With HSE03, we obtain for RuCo₂NiSi₂ (space group P3m1) a theoretical Eg of 0.00 eV.
Calculations on Hf₃Ge₂ (space group P4/mbm) (at 10 GPa) with HSE03 yield an average volume per atom of 17.7 Å3/atom.